extra oxygen atom in an interstitial position near the boundary between Al$_{2}$O$_{3}$ (amorphous) and In$_{2}$O$_{3}$(001) (bixbyite), interface 1, depth 5.0 Å into a-Al$_{2}$O$_{3}$, CN(Al) = 2 and CN(O) = 1 for charge 0, CN(Al) = 3 for charge -2 | DFT (r2SCAN) (remark: one site in one model; its depth differs with its charge; the same calculation in HSE06 missed its lab check) | 0/-2 ionization level above the VBM of bixbyite In$_{2}$O$_{3}$: 1.33 eV